Nd2WO6 (P212121); DFT-r2SCAN; second-order elastic constant C11 214 GPa; second-order elastic constant C12 95.0 GPa; second-order elastic constant C13 106 GPa; second-order elastic constant C22 206 GPa; second-order elastic constant C23 86.9 GPa; second-order elastic constant C33 200 GPa
Ti2 W5 (#166); DFT-r2SCAN; second-order elastic constant C11 363 GPa; second-order elastic constant C12 196 GPa; second-order elastic constant C13 178 GPa; second-order elastic constant C33 407 GPa; second-order elastic constant C44 94.1 GPa; second-order elastic constant C14 -12.2 GPa
La1 O8 Sr3 Ti2 (#1); r2SCAN+U; second-order elastic constant C11 190 GPa; second-order elastic constant C12 80.3 GPa; second-order elastic constant C13 103 GPa; second-order elastic constant C22 199 GPa; second-order elastic constant C23 100 GPa; second-order elastic constant C33 236 GPa
K4 O4 Pb1 (#2); DFT-r2SCAN; second-order elastic constant C44 12.3 GPa; second-order elastic constant C55 14.0 GPa; second-order elastic constant C66 16.5 GPa; second-order elastic constant C14 -2.4 GPa; second-order elastic constant C15 4.4 GPa; second-order elastic constant C16 0.5 GPa
Ag2MgGeS4 (I-4); DFT-r2SCAN; second-order elastic constant C11 75.7 GPa; second-order elastic constant C12 53.6 GPa; second-order elastic constant C13 53.5 GPa; second-order elastic constant C33 72.2 GPa; second-order elastic constant C44 20.2 GPa; second-order elastic constant C66 25.8 GPa
Cr1 F5 In2 (#2); r2SCAN+U; second-order elastic constant C24 -0.7 GPa; second-order elastic constant C25 -0.8 GPa; second-order elastic constant C26 -13.9 GPa; second-order elastic constant C34 -1.8 GPa; second-order elastic constant C35 0.1 GPa; second-order elastic constant C36 3.1 GPa
Co1 Rh1 Y4 (#15); DFT-r2SCAN; second-order elastic constant C44 14.5 GPa; second-order elastic constant C55 26.5 GPa; second-order elastic constant C66 4.1 GPa; second-order elastic constant C15 3.3 GPa; second-order elastic constant C25 12.2 GPa; second-order elastic constant C35 1.7 GPa
As1 P1 Zn3 (#11); DFT-r2SCAN; second-order elastic constant C46 11.7 GPa
H6 Hf1 Na2 O6 (#148); r2SCAN+rVV10; second-order elastic constant C11 84.0 GPa; second-order elastic constant C12 26.0 GPa; second-order elastic constant C13 12.5 GPa; second-order elastic constant C33 70.3 GPa; second-order elastic constant C44 18.8 GPa; second-order elastic constant C14 0.5 GPa
C10H8F3NO (#2); r2SCAN+rVV10; second-order elastic constant C11 20.4 GPa; second-order elastic constant C12 9.8 GPa; second-order elastic constant C13 11.0 GPa; second-order elastic constant C22 14.6 GPa; second-order elastic constant C23 4.4 GPa; second-order elastic constant C33 30.5 GPa
FePd6Cu2 (Fmmm); DFT-r2SCAN; second-order elastic constant C44 96.4 GPa; second-order elastic constant C55 72.6 GPa; second-order elastic constant C66 93.8 GPa
F3 O1 V1 (#14); r2SCAN+rVV10; second-order elastic constant C46 -0.7 GPa
Al1 Dy1 Ge1 (#63); DFT-r2SCAN; second-order elastic constant C44 55.3 GPa; second-order elastic constant C55 47.9 GPa; second-order elastic constant C66 86.5 GPa
Ag3 O12 Sr1 Ti4 (#204); DFT-r2SCAN; second-order elastic constant C11 368 GPa; second-order elastic constant C12 127 GPa; second-order elastic constant C44 103 GPa
Pt8 Y1 (#139); DFT-r2SCAN; second-order elastic constant C11 340 GPa; second-order elastic constant C12 147 GPa; second-order elastic constant C13 192 GPa; second-order elastic constant C33 300 GPa; second-order elastic constant C44 97.4 GPa; second-order elastic constant C66 52.2 GPa
Ag4 Ca3 Mg7 (#12); DFT-r2SCAN; second-order elastic constant C46 1.6 GPa